Simulation summary

Q: What does DFT-PBEsol give for Zr3GeO8 (space group I-42m) (under biaxial strain of +2.4% in the (001) plane, other dimensions fixed)?
A: The mean in-plane normal stress in the tension-positive convention is 12.46 GPa.

Q: What does DFT-PBEsol give for silver copper sulfide (space group Cmcm) (+0.75% (100) biaxial strain) (remark: doubtful)?
A: The mean in-plane normal stress in the tension-positive convention is 0.342 GPa.

Q: What does DFT (LDA) give for ordered Sc0.8Al0.1In0.1N (space group P2/m) (+4.5% (001) biaxial strain)?
A: The mean in-plane normal stress in the tension-positive convention is 19.62 GPa.

Q: What does DFT-PBEsol give for cadmium metastannate (space group R32) (under biaxial strain of +3% in the (0001) plane, other dimensions fixed)?
A: The mean in-plane normal stress in the tension-positive convention is 10.10 GPa.